Calculated properties

| Formula | Symmetry | System | Functional | Remark | Result |
|---|---|---|---|---|---|
| Ga2O3 | C2/m | β-gallia-type structure, axes b < c < a, β = 104°, in biaxial tension in (010), equal strains in the plane, free along its normal | DFT-r2SCAN | past the first instability in r2SCAN | out-of-plane strain at 8% biaxial strain -3.4 %; out-of-plane strain at 8.5% biaxial strain -3.5 %; out-of-plane strain at 9% biaxial strain -3.7 %; out-of-plane strain at 10% biaxial strain -3.8 %; out-of-plane strain at 11% biaxial strain -3.8 %; out-of-plane strain at 12% biaxial strain -3.8 % |
| zinc oxide | P6$_3$mc | hexagonal wurtzite, shear plane (11$\bar{2}$2), shear direction [11$\bar{2}$$\bar{3}$], cell otherwise free to deform | DFT-r2SCAN | - | ε$_⊥$ (normal to the slip plane) at shear strain γ = 1.4% 0.0 %; ε$_⊥$ (normal to the slip plane) at shear strain γ = 3.5% 0.0 %; ε$_⊥$ (normal to the slip plane) at shear strain γ = 7% 0.2 %; ε$_⊥$ (normal to the slip plane) at shear strain γ = 10.5% 0.4 %; ε$_⊥$ (normal to the slip plane) at shear strain γ = 14% 0.7 %; ε$_⊥$ (normal to the slip plane) at shear strain γ = 15.9% 0.9 % |
| ceria | Fm$\bar{3}$m | fluorite structure, (001)[110] shear, other stress components relaxed | DFT-r2SCAN | - | ε$_⊥$ (normal to the slip plane) at shear strain γ = 1.4% 0.0 %; ε$_⊥$ (normal to the slip plane) at shear strain γ = 3.5% 0.0 %; ε$_⊥$ (normal to the slip plane) at shear strain γ = 7% 0.2 %; ε$_⊥$ (normal to the slip plane) at shear strain γ = 10.5% 0.4 %; ε$_⊥$ (normal to the slip plane) at shear strain γ = 14% 0.7 %; ε$_⊥$ (normal to the slip plane) at shear strain γ = 17.5% 1.1 % |
| carbon | Fd$\bar{3}$m | biaxial tension, ε$_{xx}$ = ε$_{yy}$, σ$_{zz}$ = 0, z ⊥ (111) | DFT-r2SCAN | - | out-of-plane strain at 0.8% biaxial strain -0.1 %; out-of-plane strain at 2% biaxial strain -0.2 %; out-of-plane strain at 4% biaxial strain -0.3 %; out-of-plane strain at 6% biaxial strain -0.5 %; out-of-plane strain at 8% biaxial strain -0.6 %; out-of-plane strain at 10% biaxial strain -0.8 % |
| molybdenum disilicide | I4/mmm | C11b structure, equibiaxial tension in the (100) plane, out-of-plane stress relaxed | DFT-r2SCAN | past the first instability in r2SCAN | out-of-plane strain at 10% biaxial strain -4.5 %; out-of-plane strain at 12% biaxial strain -5.8 %; out-of-plane strain at 13% biaxial strain -6.6 %; out-of-plane strain at 13.5% biaxial strain -7.0 %; out-of-plane strain at 14% biaxial strain -7.7 % |
| Si3N4 | P63/m | β-Si3N4-type structure, in shear on (0001) along [-12-10], other stresses relaxed | DFT-r2SCAN | - | ε$_⊥$ (normal to the slip plane) at shear strain γ = 21% -2.0 %; ε$_⊥$ (normal to the slip plane) at shear strain γ = 24.5% -2.6 %; ε$_⊥$ (normal to the slip plane) at shear strain γ = 28% -3.3 %; ε$_⊥$ (normal to the slip plane) at shear strain γ = 28.9% -3.7 % |
| silicon | Fd$\bar{3}$m | ordered alloy formed by replacing 1 out of every 32 Si atoms with As, neutral Si$_{31}$As supercell, space group I$\bar{4}$3m, (111)[11$\bar{2}$] shear, all other stress components relaxed | DFT-r2SCAN | - | ε$_⊥$ (normal to the slip plane) at shear strain γ = 42% -1.7 %; ε$_⊥$ (normal to the slip plane) at shear strain γ = 45.5% -2.2 % |
| gallium nitride | P6$_3$mc | WZ structure, constant hydrostatic P = 4 GPa, (0001)[1$\bar{1}$00] shear loading, other σ$_{ij}$ relaxed, stress and strain referenced to the unsheared crystal at P | DFT-r2SCAN | - | ε$_⊥$ (normal to the slip plane) at shear strain γ = 21% 0.5 %; ε$_⊥$ (normal to the slip plane) at shear strain γ = 24.5% 0.6 %; ε$_⊥$ (normal to the slip plane) at shear strain γ = 28% 0.6 %; ε$_⊥$ (normal to the slip plane) at shear strain γ = 31.5% 0.7 %; ε$_⊥$ (normal to the slip plane) at shear strain γ = 33% 0.7 %; ε$_⊥$ (normal to the slip plane) at shear strain γ = 35% 0.8 % |
| cobalt disilicide | Fm$\bar{3}$m | fluorite structure, (111)[$\bar{1}$$\bar{1}$2] shear, other stress components relaxed | DFT-r2SCAN | past the first instability in r2SCAN | ε$_⊥$ (normal to the slip plane) at shear strain γ = 35% -5.4 %; ε$_⊥$ (normal to the slip plane) at shear strain γ = 38.5% -5.7 %; ε$_⊥$ (normal to the slip plane) at shear strain γ = 42% -7.0 % |
| aluminum nitride | P6$_3$mc | hexagonal wurtzite, shear plane (0001), shear direction [1$\bar{1}$00], cell otherwise free to deform | DFT-r2SCAN | - | ε$_⊥$ (normal to the slip plane) at shear strain γ = 21% 1.6 %; ε$_⊥$ (normal to the slip plane) at shear strain γ = 24.5% 1.9 %; ε$_⊥$ (normal to the slip plane) at shear strain γ = 28% 2.1 %; ε$_⊥$ (normal to the slip plane) at shear strain γ = 31.5% 2.2 %; ε$_⊥$ (normal to the slip plane) at shear strain γ = 35% 2.3 % |
| platinum | Fm$\bar{3}$m | (110)[001] shear loading, all other σ$_{ij}$ = 0 | DFT-r2SCAN | a lower, probably false magnetic state was set aside; past the first instability in r2SCAN | ε$_⊥$ (normal to the slip plane) at shear strain γ = 7% -0.6 %; ε$_⊥$ (normal to the slip plane) at shear strain γ = 10.5% -1.4 %; ε$_⊥$ (normal to the slip plane) at shear strain γ = 12.2% -1.9 %; ε$_⊥$ (normal to the slip plane) at shear strain γ = 13.1% -2.1 %; ε$_⊥$ (normal to the slip plane) at shear strain γ = 14% -2.4 %; ε$_⊥$ (normal to the slip plane) at shear strain γ = 15.8% -2.9 % |
| nickel monoaluminide | Pm$\bar{3}$m | (110)[001] shear at a constant hydrostatic pressure of 8 GPa, other stress components relaxed, stress and strain relative to the hydrostatic state | DFT-r2SCAN | - | ε$_⊥$ (normal to the slip plane) at shear strain γ = 1.4% 0.0 %; ε$_⊥$ (normal to the slip plane) at shear strain γ = 3.5% 0.2 %; ε$_⊥$ (normal to the slip plane) at shear strain γ = 7% 0.9 %; ε$_⊥$ (normal to the slip plane) at shear strain γ = 10.5% 1.9 %; ε$_⊥$ (normal to the slip plane) at shear strain γ = 14% 3.2 %; ε$_⊥$ (normal to the slip plane) at shear strain γ = 17.5% 4.7 % |
| germanium | Fd$\bar{3}$m | biaxial tension, ε$_{xx}$ = ε$_{yy}$, σ$_{zz}$ = 0, z ⊥ (110) | DFT-r2SCAN | - | out-of-plane strain at 0.8% biaxial strain -0.3 %; out-of-plane strain at 2% biaxial strain -0.7 %; out-of-plane strain at 4% biaxial strain -1.3 %; out-of-plane strain at 6% biaxial strain -1.8 %; out-of-plane strain at 8% biaxial strain -2.3 %; out-of-plane strain at 10% biaxial strain -2.7 % |
| gallium arsenide | F$\bar{4}$3m | ordered alloy formed by replacing 1 out of every 8 Ga atoms with Zn, neutral Ga$_7$ZnAs$_8$ supercell, space group F$\bar{4}$3m, (111)[11$\bar{2}$] shear, all other stress components relaxed | DFT-r2SCAN | - | ε$_⊥$ (normal to the slip plane) at shear strain γ = 1.4% 0.0 %; ε$_⊥$ (normal to the slip plane) at shear strain γ = 3.5% 0.0 %; ε$_⊥$ (normal to the slip plane) at shear strain γ = 7% -0.1 %; ε$_⊥$ (normal to the slip plane) at shear strain γ = 10.5% -0.1 %; ε$_⊥$ (normal to the slip plane) at shear strain γ = 14% -0.2 %; ε$_⊥$ (normal to the slip plane) at shear strain γ = 17.5% -0.2 % |
| silica | P3$_1$21 | α-quartz structure, (0001)[$\bar{1}$2$\bar{1}$0] shear, all other stress components relaxed | DFT-r2SCAN | the indices depend on the axes' setting, which may be turned 180° about c from the usual one; past the first instability in r2SCAN | ε$_⊥$ (normal to the slip plane) at shear strain γ = 14% -0.9 %; ε$_⊥$ (normal to the slip plane) at shear strain γ = 14.4% -0.9 % |
| RuAl | Pm-3m | in shear on (110) along [1-10], other stresses relaxed | DFT-r2SCAN | - | ε$_⊥$ (normal to the slip plane) at shear strain γ = 21% 2.2 %; ε$_⊥$ (normal to the slip plane) at shear strain γ = 23.5% 2.8 %; ε$_⊥$ (normal to the slip plane) at shear strain γ = 24.5% 3.0 %; ε$_⊥$ (normal to the slip plane) at shear strain γ = 25.4% 3.2 %; ε$_⊥$ (normal to the slip plane) at shear strain γ = 26.2% 3.3 %; ε$_⊥$ (normal to the slip plane) at shear strain γ = 28% 3.5 % |